Simulation summary

Compound & Symmetry & System & Functional & Remark & Formation-energy difference from P_Ni [eV] \\
\hline
NiSi2 & Fm-3m & P on Si's site near Si on Ni's site & PBEsol & not checked against measurements; the real crystal may never be dilute in its defects & -0.05 \\